Computed values

formula; space group; system; theory; result
Hf4Pd (110) surface; I4/mmm, no. 139; 9.0 Å slab; DFT (r2SCAN); surface energy 1.79 J/m2
Cu2In2Sb (100) surface; C2/m, no. 12; 12.9 Å slab; hybrid DFT (HSE06); density of states within about 0.2 eV of the Fermi level 0.368 states/eV per atom